Calculated properties

Task: estimate the MACE-MPA-0 (machine-learned potential) result for MnP-type PtGe(110) surface (4.7 Å thin film).
Answer: γ_surf 1.0 J/m2

Q: What does r2SCAN give for a neutral N-on-C antisite in Y8C3N (R-3m) (24-atom cell)?
A: The density of states N(E) averaged over approximately EF ± 0.4 eV is 0.695 states/eV per atom.

Q: What does vdW-DF-cx give for the Va(Sb)⁰ defect in tetragonal ordered AlP0.2Sb0.8 (I-4) (cell size N_atoms = 40)?
A: The calculated largest spacing between adjacent energy levels near the Fermi level is 0.335 eV.

Task: estimate the PBEsol result for hexagonal HfAuAl(11-20) surface (P-6m2) (11.0 Å thin film).
Answer: γ_surf 1.9 J/m2